First-principles data

When a neutral zinc antisite on the rhodium site (ZnRh) in MgRh4Zn2Ge (#123) (supercell size: 32 atoms) is calculated with GAM, the average DOS within approximately ±0.4 eV of the Fermi level is 0.248 states/eV per atom.

When ordered Ta0.875Nb0.125N (#187) is calculated with r²SCAN+D3(BJ)+SOC, the formation energy is -1.31 eV/atom.

When a neutral Pd vacancy (next to 3 Ag, 3 Cu and 6 Pd) in Pd3AgCu2 (P-3m1) (54-atom cell, from the pure elements) is calculated with PET-MAD-S 1.6 (machine-learned potential), the ΔEf is 1.53 eV.

We ran TM on tellurium incorporated on the zinc sublattice (TeZn) in ZnGeO3 ilmenite (1-in-8 replacement) and found that its theoretical widest gap in the density of states around EF is 1.782 eV and its theoretical ε(lowest unoccupied) − ε(highest occupied) is 0.332 eV.